Simulation summary

α-quartz SiO₂ (0001), 9.7 F/nm², etch step (*O)2SiF2 + Cl2(g) → (*O)SiClF2 + *OCl (Cl2 breaking the Si-O back bond), 1.44 nm² cell / r2SCAN+rVV10 (remark: not checked against measurements) / ΔE_ads before reaction (negative if bound) -0.22 eV / product energy with respect to the separated reactants 1.80 eV / reaction energy from the separated reactants to the product, at the best site found 1.72 eV